First-principles data

amorphous In-Ga oxide (In:Ga = 2:1), O atom (bonded to 2 In and 1 Ga; 3.95 Å from the defect) at an O vacancy holding two H (charge 0; as two H on metals; the missing O was bonded to 1 In and 2 Ga; nearest metals Ga at 2.0 Å, Ga at 2.1 Å, In at 2.4 Å, In at 2.9 Å and Ga at 3.6 Å) by DFT-r2SCAN (remark: not checked against measurements; a learned potential made the glass; with the core hole its sign may differ) -> initial-state ΔBE(O 1s) vs. the O mean in the defect-free film 0.01 eV, initial-state O 1s core-level binding energy shift relative to the same atom in the defect-free structure 0.02 eV
a-GaZnO (Ga:Zn = 1:2), O atom (neighbours Ga at 1.93 Å (which has 4 O), Zn at 1.95 Å (4 O), Zn at 2.00 Å (4 O), Zn at 2.11 Å (5 O); 1.43 Å from the defect) at an O vacancy (charge +2; the missing O was bonded to 1 Ga and 3 Zn; nearest metals Ga at 1.8 Å, Zn at 2.2 Å, Zn at 2.3 Å, Zn at 2.3 Å and Zn at 3.1 Å) by DFT-r2SCAN (remark: not checked against measurements; a learned potential made the glass; without the cell's charged background, about 0.2 eV higher per unit of positive charge; with the core hole its sign may differ) -> initial-state ΔBE(O 1s) vs. the O mean in the defect-free film 0.79 eV, initial-state O 1s core-level binding energy shift relative to the same atom in the defect-free structure 1.26 eV
non-crystalline In–Ga–Zn oxide with [In]:[Ga]:[Zn] = 3:1:1, O atom (bonded to 2 In and 2 Zn; 3.19 Å from the defect) at interstitial H (charge -1; as H on metal; nearest metals Zn at 1.6 Å, Ga at 1.8 Å, In at 3.1 Å, In at 3.3 Å and In at 3.3 Å) by DFT-r2SCAN (remark: not checked against measurements; a learned potential made the glass; usually not the lowest form at this charge; without the cell's charged background, about 0.2 eV higher per unit of positive charge; with the core hole its sign may differ) -> initial-state ΔBE(O 1s) vs. the O mean in the defect-free film 0.23 eV, initial-state O 1s core-level binding energy shift relative to the same atom in the defect-free structure 0.06 eV
non-crystalline In–Ga–Zn oxide with [In]:[Ga]:[Zn] = 1:3:6, O atom (bonded to 1 In, 1 Ga and 2 Zn; to 1 In, 2 Ga and 1 Zn without the defect; 3.92 Å from the defect) at interstitial H (charge +1; as a hydroxyl; nearest metals Zn at 2.4 Å, Zn at 2.4 Å, Zn at 2.5 Å, In at 2.8 Å and Ga at 2.8 Å) by DFT-r2SCAN (remark: not checked against measurements; a learned potential made the glass; includes a lasting rearrangement of the glass; without the cell's charged background, about 0.2 eV higher per unit of positive charge; with the core hole its sign may differ) -> initial-state ΔBE(O 1s) vs. the O mean in the defect-free film -0.08 eV, initial-state O 1s core-level binding energy shift relative to the same atom in the defect-free structure 0.35 eV
a-InZnO (In:Zn = 1:1), O atom (neighbours Zn at 1.95 Å (which has 4 O), In at 2.07 Å (5 O), In at 2.14 Å (6 O), In at 2.25 Å (5 O); 2.55 Å from the defect) at an O vacancy (charge 0; the missing O was bonded to 3 In and 1 Zn; nearest metals Zn at 1.6 Å, In at 2.0 Å, In at 2.0 Å, In at 2.9 Å and In at 3.1 Å) by DFT-r2SCAN (remark: not checked against measurements; a learned potential made the glass; with the core hole its sign may differ) -> initial-state ΔBE(O 1s) vs. the O mean in the defect-free film 0.12 eV, initial-state O 1s core-level binding energy shift relative to the same atom in the defect-free structure 0.33 eV
a-GaZnO (Ga:Zn = 2:1), O atom (bonded to 3 Ga and 1 Zn; to 2 Ga and 2 Zn without the defect; 2.22 Å from the defect) at an O vacancy (charge +2; the missing O was bonded to 2 Ga and 2 Zn; nearest metals Ga at 2.1 Å, Ga at 2.3 Å, Zn at 2.4 Å, Zn at 2.7 Å and Ga at 3.6 Å) by DFT-r2SCAN (remark: not checked against measurements; a learned potential made the glass; without the cell's charged background, about 0.2 eV higher per unit of positive charge; with the core hole its sign may differ) -> initial-state ΔBE(O 1s) vs. the O mean in the defect-free film 1.11 eV, initial-state O 1s core-level binding energy shift relative to the same atom in the defect-free structure 1.15 eV
non-crystalline In–Ga–Zn oxide with [In]:[Ga]:[Zn] = 1:1:4, O atom (bonded to 1 Ga and 2 Zn; 3.66 Å from the defect) at interstitial H (charge -1; as a hydroxyl; nearest metals Zn at 2.5 Å, Zn at 2.5 Å, In at 2.7 Å, Zn at 2.7 Å and Zn at 2.8 Å) by DFT-r2SCAN (remark: not checked against measurements; a learned potential made the glass; metals trap two of the electrons, and in HSE06 such forms are almost never as stable as charge +1; includes a lasting rearrangement of the glass; without the cell's charged background, about 0.2 eV higher per unit of positive charge; with the core hole its sign may differ) -> initial-state ΔBE(O 1s) vs. the O mean in the defect-free film -0.59 eV, initial-state O 1s core-level binding energy shift relative to the same atom in the defect-free structure -0.21 eV
non-crystalline In–Ga–Zn oxide with [In]:[Ga]:[Zn] = 2:1:2, O atom (bonded to 2 In, 1 Ga and 1 Zn; 3.18 Å from the defect) at interstitial H (charge -1; as H on metal; nearest metals Zn at 1.7 Å, Ga at 2.0 Å, Zn at 2.0 Å, Ga at 3.1 Å and Zn at 3.2 Å) by DFT-r2SCAN (remark: not checked against measurements; a learned potential made the glass; usually not the lowest form at this charge; without the cell's charged background, about 0.2 eV higher per unit of positive charge; with the core hole its sign may differ) -> initial-state ΔBE(O 1s) vs. the O mean in the defect-free film -0.42 eV, initial-state O 1s core-level binding energy shift relative to the same atom in the defect-free structure 0.05 eV